First-principles data

Formula, Symmetry, System, Method, Remark, Result
"indium arsenide/In0.75Al0.25As0.1875P0.8125 heterostructure, coherently strained to (001)-oriented In0.75Al0.25As", -, -, HSE06 with spin–orbit coupling, -, electron barrier from the first layer into the second 0.692 eV; hole barrier from the first layer into the second 0.401 eV; calculated first layer's gap 0.316 eV; calculated second layer's gap 1.41 eV
platinum diselenide (0001) on a Cu2HgSiS4(010) substrate, -, -, r2SCAN+rVV10, this method failed a lab check: work of separation, work of separation 0.393 J/m²
Fm-3m CoSi2(111) on Fm-3m Cu(111), -, -, r2SCAN+rVV10, -, work of separation 3.15 J/m²; shortest distance across 2.20 Å; contact potential 0.296 eV
Pt2Si, I4/mmm, partner: GaN(10-10), PBEsol with HSE06's edges, -, Schottky barrier for electrons against GaN(10−10) by PBEsol with HSE06's edges 1.58 eV; Schottky barrier for holes against GaN(10−10) by PBEsol with HSE06's edges 1.61 eV